DFT results

Q: What does GGA-PBEsol give for an In_Si center in diamond cubic silicon [Fd-3m, #227] (in the q = -1 charge state)?
A: The distance from In to Si (the 4 nearest Si) is 2.50 Å and the stretching force constant between In and Si (the 4 nearest Si) is 7.5 eV/Å².